[r²SCAN with HSE06 band edges] α-cadmium diphosphide, O substitutional on P (OP), site 4a at 0.01 0.73 0.15: emission bandwidth at room temperature for electron capture by a center of charge 0 = 0.34 eV
[r²SCAN+rVV10 with HSE06 band edges] CdIn2GeAs4 in I-42m, V on In's site, in the growth that favours it most: formation energy ΔEf with the Fermi level at the center of the bandgap = 1.03 eV
[r²SCAN with HSE06 band edges] kyawthuite (BiSbO4) in C2/c, Si on Sb's site, in the growth that favours it most: formation energy ΔEf with the Fermi level at the center of the bandgap = 2.42 eV
[r2SCAN] monoclinic ordered Hf₀.₅Zr₀.₅O₂ in Pc, defect pair of a F substitutional on O and a Mg substitutional on Hf (FO–MgHf), an ordered alloy (remark: the host may rearrange around F_O–Mg_Hf(+1); the host may rearrange around Mg_Hf(0)): association energy (energy cost of separating the pair) for (F_O–Mg_Hf)• formed from F_O• + Mg_Hf× = 1.22 eV
[HSE06] cubic ordered Ga₀.₇₅Al₀.₂₅N in P4̄3m, (110) slab, outermost layer GaAlN₂, subsurface Ga₂N₂, from the bulk band edges: electron affinity (EA) = 2.95 eV
[HSE06] wurtzite zinc oxide, defect pair of a Ga substitutional on Zn and a Na substitutional on Zn (GaZn–NaZn) (remark: a level of Na_Zn may be missing): association energy (energy cost of separating the pair) for (Ga_Zn–Na_Zn)× formed from Ga_Zn• + Na_Zn′ = 0.56 eV
[r²SCAN+rVV10] CdSn₀.₉Ge₀.₁As₂ in I4̄2d, randomly substituted solid solution: average volume per atom = 27.6 A^3/atom
[r2SCAN] rhombohedral Sc₄RhPt₂Zn in R3̄m, (011̄2) slab, outermost layer RhZn, subsurface 2 Sc and, on the other side, outermost layer 2 Sc, subsurface 2 Pt: mean E_surf = 1.55 J/m², tensile surface stress averaged over both faces and all in-plane directions = 1.7 N/m
[r²SCAN with HSE06 band edges] tetragonal Cd₄BeS₅ in I4̄, S monovacancy (VS), site 2c at 0 0.5 0.25: zero-phonon line energy E_ZPL for capture of a hole by the defect with charge +1 = 1.68 eV, dFC (hole capture, initial charge state +1) = 1.12 eV, avg. phonon energy (h⁺ capture at q = +1) = 14 meV, S (Huang–Rhys, lower bound) for h⁺ capture at q = +1 = 82.1, classical barrier ΔEb for non-radiative hole capture in the +1 charge state = 0.07 eV
[r²SCAN with HSE06 band edges] triclinic Ba₄La₃F₁₇ in P1, F interstitial (Fᵢ): ε(1-/0) − Ev = 1.06 eV, Ec − ε(1-/0) = 7.21 eV
[HSE06] monoclinic Ba₇Ir₆O₁₉ in C2/m, (001) slab, outermost layer Ba, subsurface O, from the bulk band edges: valence band maximum below the vacuum level = 3.44 eV
[r2SCAN] Hf3N4 in C2/m, (201) surface, ending in N over Hf, from the bulk band edges: valence band maximum below the vacuum level = 5.64 eV
[r²SCAN with HSE06 band edges] monoclinic AuAsO₄ in C2/c, interstitial H (Hᵢ), in equilibrium with the phases into which the crystal would decompose: formation energy ΔEf with the Fermi level at the center of the bandgap = 0.95 eV
[r²SCAN on a learned potential's paths] CuAl2-type iron digermanide, Fe diffusion via vacancies, path: the easiest: activation energy for migration = 1.67 eV
[HSE06 on a learned potential's paths] NaCl-type barium selenide, Se interstitial migration, path: the easiest: activation energy for migration = 0.08 eV
[r²SCAN with HSE06 band edges] YAB (YAB) in R32, B monovacancy (VB), site 9e at 0.56 0 0.5 (remark: further charges may be stable): ε(3-/2-) − Ev = 3.75 eV, Ec − ε(3-/2-) = 3.62 eV
[r²SCAN with HSE06 band edges] Cu6SnWS8 in F-43m, Mg on Cu's site (remark: further charges may be stable): zero-phonon line energy E_ZPL for capture of a hole by the defect with charge 0 = 1.07 eV, dFC (hole capture, initial charge state 0) = 0.13 eV, avg. phonon energy (h⁺ capture at q = 0) = 40 meV, S (Huang–Rhys, lower bound) for h⁺ capture at q = 0 = 3.2, classical barrier ΔEb for non-radiative hole capture in the 0 charge state = 1.76 eV, peak emission energy Eem for hole capture at charge 0 (if radiative) = 0.94 eV
[r2SCAN] orthorhombic FeNi₅ in Cmmm, (010) slab, outermost layer 2 Ni, subsurface FeNi: outward shift δz of outer Ni atoms with respect to mid-slab = -0.06 Å
[r²SCAN+rVV10 with HSE06 band edges] tetragonal ordered Mg₀.₂Cd₀.₈Se in I4̄, Li substitutional on Cd (LiCd): ε(1-/0) − Ev = 0.29 eV, Ec − ε(1-/0) = 1.65 eV
[DD-RSH-CAM] alpha-germanium nitride, Ge interstitial (Geᵢ): ε(2-/0) − Ev = 4.16 eV, Ec − ε(2-/0) = 0.36 eV
[r2SCAN] rhombohedral barium magnesium carbonate in R3̄m, (011̄2) slab, outermost layer O, subsurface C, 2 O and BaMg: outward shift δz of outer O atoms with respect to mid-slab = -1.46 Å
[r²SCAN+rVV10] monoclinic ordered MgSnAs₀.₅P₁.₅ in C2, (100) slab, outermost layer a half-occupied layer of AsP, subsurface MgSn, from the bulk band edges: valence band maximum below the vacuum level = 5.57 eV
[r²SCAN on a learned potential's paths] orthorhombic zirconium digermanide in Cmcm, Ge diffusion via vacancies, path: the easiest: activation energy for migration = 0.17 eV
[HSE06] 2H-WSe2 in P63/mmc, interstitial Ti (remark: further charges may be stable): ε(1+/2+) − Ev = 1.10 eV, Ec − ε(1+/2+) = 0.42 eV
[r²SCAN+rVV10] cubic rubidium hexachlorostannate in Fm3̄m, (111) slab, outermost layer RbCl₃, subsurface Sn: mean in-plane tensile surface stress = 0.1 N/m
[r²SCAN+rVV10 with HSE06 band edges] rhombohedral ordered Mg₀.₈Zn₀.₂Se in R3m, Zn-on-Se antisite defect (ZnSe), site 3a at 0 0 0.95 (remark: further charges may be stable): zero-phonon line energy E_ZPL for capture of a hole by the defect with charge 0 = 2.00 eV, dFC (hole capture, initial charge state 0) = 0.46 eV, peak emission energy Eem for hole capture at charge 0 (if radiative) = 1.54 eV, full width at half maximum of the emission band at room temperature for hole capture at charge 0 = 0.39 eV
[r2SCAN] cubic IrSn₂ in Fm3̄m, (110) slab, outermost layer IrSn₂, subsurface IrSn₂: mean in-plane tensile surface stress = 1.8 N/m
[r2SCAN] hexagonal Hf₅NiSn₃ in P6₃/mcm, (0001) slab, outermost layer Hf₃Sn₃, subsurface Hf₂Ni: workfunction = 4.33 eV
[r²SCAN+rVV10 with HSE06 band edges] monoclinic Cd₂AsCl₂ in P2₁/c, Cl monovacancy (VCl), site 4e at 0.42 0.2 0.92, in the growth that favours it most: formation energy ΔEf with the Fermi level at the center of the bandgap = 0.96 eV
[HSE06] rhombohedral CuSbS₃ in R3̄, (0001) slab, outermost layer 3 S, subsurface Cu, from the bulk band edges: valence band maximum below the vacuum level = 6.35 eV
[HSE06] PbSb2O6-type calcium metaantimonate in P3̄1m, W substitutional on Sb (WSb): ε(0/1+) − Ev = 3.53 eV, Ec − ε(0/1+) = 1.25 eV
[r²SCAN with HSE06 band edges] zinc-blende GaAs in F-43m, Ta on Ga's site: number of singly occupied orbitals in the +2 charge state = 0.00, number of singly occupied orbitals in the +1 charge state = 1, number of singly occupied orbitals in the 0 charge state = 2